Computed values

elementary step CH3OH* + Br* → CH3O* + HBr* on Mo(321) / harmonic transition-state theory on rev-vdW-DF2 (remark: this method missed its lab check on barriers) / 200 °C forward rate constant per site at unit coverages, log10(k/s⁻¹): 1.6 / 300 °C forward rate constant per site at unit coverages, log10(k/s⁻¹): 3.6 / 400 °C forward rate constant per site at unit coverages, log10(k/s⁻¹): 5.0 / log₁₀(k_−1/s⁻¹), reverse step, per site with θ = 1 for each reacting adsorbate, T = 300 °C: 10.9
the reaction SiHOH* → OH* + SiH* on Ru(10-11) / harmonic transition-state theory on RPBE//rev-vdW-DF2 / log10 of the rate constant of the forward reaction in s⁻¹ at 200 °C: 2.3 / log10 of the rate constant of the forward reaction in s⁻¹ at 300 °C: 4.0 / log10 of the rate constant of the forward reaction in s⁻¹ at 400 °C: 5.2 / log₁₀(k_−1/s⁻¹), reverse step, per site with θ = 1 for each reacting adsorbate, T = 300 °C: 6.2
the reaction hfac* → CF3C(O)CC(CF3)O* + H* on Rh(211), hfac: hexafluoroacetylacetonate / harmonic transition-state theory on rev-vdW-DF2 (remark: this method missed its lab check on barriers) / log10 of the rate constant of the forward reaction in s⁻¹ at 200 °C: 4.9 / log10 of the rate constant of the forward reaction in s⁻¹ at 300 °C: 6.5 / log10 of the rate constant of the forward reaction in s⁻¹ at 400 °C: 7.6 / log₁₀(k_−1/s⁻¹), reverse step, per site with θ = 1 for each reacting adsorbate, T = 300 °C: 8.1
*SiI3 → *SiI2 + *I on t-MoSi2(112) (tetragonal phase, Si-terminated) / harmonic transition-state theory on rev-vdW-DF2 (remark: this method missed its lab check on barriers) / log10 of the rate constant of the forward reaction in s⁻¹ at 200 °C: 10.7 / log10 of the rate constant of the forward reaction in s⁻¹ at 300 °C: 11.2 / log10 of the rate constant of the forward reaction in s⁻¹ at 400 °C: 11.5
the reaction Ir(CH3C(O)CC(CH3)O)(C2H4)2* → Ir(C2H4)2* + CH3C(O)CC(CH3)O* on Ir(211) / harmonic transition-state theory on RPBE//rev-vdW-DF2 / log10 of the rate constant of the forward reaction in s⁻¹ at 200 °C: 11.8 / log10 of the rate constant of the forward reaction in s⁻¹ at 300 °C: 12.1 / log10 of the rate constant of the forward reaction in s⁻¹ at 400 °C: 12.3 / log₁₀(k_−1/s⁻¹), reverse step, per site with θ = 1 for each reacting adsorbate, T = 300 °C: -2.8
*CH3NH → *CH3N + *H on C54-TiSi2(111) (Si-terminated) / harmonic transition-state theory on RPBE//rev-vdW-DF2 / log10 of the rate constant of the forward reaction in s⁻¹ at 200 °C: 3.3 / log10 of the rate constant of the forward reaction in s⁻¹ at 300 °C: 5.0 / log10 of the rate constant of the forward reaction in s⁻¹ at 400 °C: 6.3 / log₁₀(k_−1/s⁻¹), reverse step, per site with θ = 1 for each reacting adsorbate, T = 300 °C: 5.2